Calculated properties

1. trigonal B$_{6}$AsN$_{5}$ [P31m]: DFT (PBEsol) formation energy from the elements -0.7 eV/atom
2. tetragonal Mg$_{2}$CdZnSe$_{4}$ [P$\bar{4}$m2]: DFT (PBEsol) B$_{0}$ 52 GPa
3. cubic K$_{2}$TiTeO$_{6}$ [Fm$\bar{3}$m]: mBJ calculated energy gap 2.1 eV
4. hexagonal Ag$_{5}$Sn [P$\bar{6}$2m], (0001) biaxial strain, ε = -2%: DFT (r2SCAN) mean atomic volume 18 Å³/atom
5. cubic MgZrAuAg [F$\bar{4}$3m]: DFT (r2SCAN) density of states within about 0.2 eV of the Fermi energy 0.435 states/eV per atom, ⟨v$_{F}$⟩ 5.174 10⁵ m/s, direction-averaged Drude plasma frequency 4.114 eV, mean ρ$_{0}$ × λ over crystal directions 16.61 10⁻¹⁶ Ω m²
6. tetragonal Mn$_{3}$Co$_{4}$Si [I4/mmm]: DFT-LDA total magnetic moment per atom 1.6 μ_B/atom
7. tetragonal BaBe$_{2}$As$_{2}$ [I4/mmm]: DFT (r2SCAN) mean atomic volume 20 Å³/atom
8. monoclinic SnHgZn$_{3}$S$_{3}$Te$_{2}$ [Cm]: hybrid DFT (HSE06) calculated density 5.491 g/cm^3, average nearest-neighbor distance 2.489 Å, lattice constant a 13.17 Å, b-axis lattice constant 4.190 Å, unit-cell parameter c 10.81 Å, β (conventional cell) 118.5 deg
9. tetragonal CsSr$_{2}$F$_{5}$ [I4/mmm]: WC (remark: without LO-TO splitting) top zone-centre optical mode 380 cm⁻¹
10. monoclinic CsK$_{3}$Au$_{2}$P$_{2}$ [Pm]: DFT (r2SCAN) formation energy from the elements -0.6 eV/atom
11. hexagonal TaRhP [P$\bar{6}$2m]: DFT (PBEsol) calculated energy gap 0.0 eV [experimental value: TaRhP (C37 (Co2Si type), Pnma): band gap = 0 eV (a metal, no gap)]
12. rhombohedral NbB$_{3}$ [R$\bar{3}$m]: optB88-vdW formation energy from the elements -0.4 eV/atom